DFT results

AuCuAg (P3m1)
functional: MACE-MPA-0 (machine-learned potential)
lowest zone-centre optic mode frequency (negative when imaginary): 42.39 cm⁻¹

BaMg2O3 (Immm), pressure: 4 GPa
functional: PBEsol
lowest zone-centre optic mode frequency (negative when imaginary): 118.2 cm⁻¹
orientation-averaged phonon thermal conductivity at 300 K: 11.32 W/m·K
mean κ_lat of the monoisotopic crystal at T = 300 K: 11.56 W/m·K

Cu2SnTe3 (Imm2)
functional: r²SCAN
lowest zone-centre optic mode frequency (negative when imaginary): 47.74 cm⁻¹

Sr4N2HCl (R-3m)
functional: PBEsol
lowest zone-centre optic mode frequency (negative when imaginary): 43.59 cm⁻¹
average high-frequency dielectric constant: 5.253
zero-frequency electronic refractive index (directional average): 2.292
refractive index difference n_e − n_o: -0.083